{"formula": "TaNbC2", "sg": "Imm2", "xc": "PBE", "remark": "without LO-TO splitting", "highest zone-center phonon [cm-1]": 539}